Calculated properties

Neutral H in an interstitial position (H_{i}) in CuIrGeS4 in Imma (28 atoms/cell) was studied in r2SCAN+D3(BJ)-ATM, where its calculated widest DOS gap near the Fermi level E_F equals 0.519 eV and its calculated E_LUMO − E_HOMO equals 0.000 eV.
Li2SiTeSe2 in Cmc2_1 was studied in GGA-PBEsol, where its E_form equals -0.74 eV/atom.
Fe11Si in Cmmm was studied in HSE, where its calculated E_g equals 0.00 eV.
Within r²SCAN, Pd incorporated on the Ni sublattice (Pd_{Ni}) in ilmenite-type NiTiO3 (on 1 of 8 sublattice sites) (remark: not the ground state) is found to have a lattice parameter a of 5.047 Å, a unit-cell parameter c of 13.82 Å, an average distance from the impurity site to the 6 nearest atoms of 2.173 Å and a volumetric strain based on volume per atom of 1.615 %.
Within PET-OMat-S (machine-learned potential), MgCd2Y3PtCu2 in Amm2 is found to have a polycrystalline shear wave velocity of 1.892 km/s and a Debye temperature (elastic) of 227.1 K.
A (11-20)-oriented surface of Hf3O in P6_322 (8.3 Å slab) was studied in r²SCAN, where its avg. NN distance r_NN equals 2.216 Å, its distance between the top and bottom atomic planes of the slab equals 7.017 Å and its shortest interatomic contact equals 2.125 Å.
Within r²SCAN, a (100)-oriented surface of Z-phase TaCrN (12.0 Å slab) is found to have a density of states N(E) averaged over approximately E_F ± 0.2 eV of 0.455 states/eV per atom.
Within r2SCAN+D3(BJ), a neutral vacant S site (Va_{S}) (site 5 of 5) in W3VS5Se3 in P3m1 (36-atom supercell, elemental reference states) is found to have a ΔE_f of 3.74 eV.
Within r²SCAN, Ga incorporated on the In sublattice (Ga_{In}) in B2 RhIn (on 1 of 16 sublattice sites) is found to have a lattice parameter a of 3.193 Å, an average distance from the impurity site to the 8 nearest atoms of 2.690 Å and a volumetric strain based on volume per atom of -1.036 %.
A neutral vacant Cs site (Va_{Cs}) (site 1 of 3) in Cs3KS2 in P-4m2 (24-atom supercell, elemental reference states) was studied in PET-OMat-S (machine-learned potential), where its ΔE_f equals 1.62 eV.
BiTeSe4 in P-1 was studied in HSE06+D3(BJ), where its density of states N(E) averaged over approximately E_F ± 0.2 eV equals 0.467 states/eV per atom.
Within HSE, NaBaBO3 in C2/m is found to have a calculated widest DOS gap near the Fermi level E_F of 5.530 eV and a calculated E_LUMO − E_HOMO of 5.530 eV.